Computed values

[SevenNet-0 (machine-learned potential)] LuScSi2O7 in C2/c, C2 order with 33% unlike pairs: mean atomic volume = 12.3 Å3/atom